Simulation summary

crystal	space group	system	theory	remark	result
HgFeO	C2/m	magnetic moments reversed on every other (010) plane	r2SCAN-L	doubtful: the cells may differ in a second way, such as a distortion that only some of them made, so their differences needn't come from the stated change	electronic DOS in a window of about ±0.2 eV centered on the Fermi energy 0.575 states/eV per atom
ZnYIn	P6̄2m	-	mBEEF	-	electronic DOS in a window of about ±0.2 eV centered on the Fermi energy 0.403 states/eV per atom
CdGeBi₂	I4̄2d	in the HgGeBi₂ lattice	DFT (LDA)	-	electronic DOS in a window of about ±0.2 eV centered on the Fermi energy 0.122 states/eV per atom
Rh₃Pt₂Co₂	R3m	in the Co₂Pt₂Cu₃ lattice	DFT-r2SCAN	-	electronic DOS in a window of about ±0.2 eV centered on the Fermi energy 1.128 states/eV per atom; DOS spin polarization near EF -11.69 %; maximum site-projected spin moment 2.050 Bohr magnetons
Pd₃Ni₄Co	Cmmm	-	DFT-PBEsol	-	electronic DOS in a window of about ±0.2 eV centered on the Fermi energy 1.325 states/eV per atom; DOS spin polarization near EF -72.09 %; maximum site-projected spin moment 1.925 Bohr magnetons
Sn₂Cu₂PtCoZr₂	P4̄m2	-	HISS	-	electronic DOS in a window of about ±0.2 eV centered on the Fermi energy 0.204 states/eV per atom
TiIn2AlO6	R3	-	DFT-r2SCAN	-	electronic DOS in a window of about ±0.2 eV centered on the Fermi energy 0.435 states/eV per atom; DOS spin polarization near EF 94.39 %; maximum site-projected spin moment 0.783 Bohr magnetons
MgPt2Al	P4/mmm	+0.5% uniaxial strain along [001]	LAK	-	electronic DOS in a window of about ±0.2 eV centered on the Fermi energy 0.257 states/eV per atom; avg. Fermi velocity vF 8.073 10⁵ m/s
CrAs2	C2/m	-	PBEsol+SOC	-	electronic DOS in a window of about ±0.2 eV centered on the Fermi energy 0.477 states/eV per atom
NiW8	I4/mmm	-	SG4	-	electronic DOS in a window of about ±0.2 eV centered on the Fermi energy 0.780 states/eV per atom
Ni₄In₃Co	P4/mmm	-	DFT-r2SCAN	-	electronic DOS in a window of about ±0.2 eV centered on the Fermi energy 0.624 states/eV per atom; DOS spin polarization near EF -37.70 %; maximum site-projected spin moment 2.083 Bohr magnetons
Au₂Mo	P6/mmm	-	DFT-r2SCAN	-	electronic DOS in a window of about ±0.2 eV centered on the Fermi energy 0.812 states/eV per atom; avg. Fermi velocity vF 3.559 10⁵ m/s; DOS spin polarization near EF 63.68 %; maximum site-projected spin moment 0.802 Bohr magnetons
Cd₂Sn₂SeTe₃	I4/mmm	in the Sn₂Ge₂SeTe₃ lattice	DFT-r2SCAN	-	electronic DOS in a window of about ±0.2 eV centered on the Fermi energy 0.196 states/eV per atom
Au₂Ca₂AsSb	P3m1	(0001) plane strained biaxially by +3%	DFT-r2SCAN	-	electronic DOS in a window of about ±0.2 eV centered on the Fermi energy 0.068 states/eV per atom; mean biaxial stress (tension positive) 5.249 GPa
Ir2AgZn5	I4/mmm	-	WC	-	electronic DOS in a window of about ±0.2 eV centered on the Fermi energy 0.377 states/eV per atom
Zr2RuPt3Si4	P-4m2	-	MS-PBEl	-	electronic DOS in a window of about ±0.2 eV centered on the Fermi energy 0.337 states/eV per atom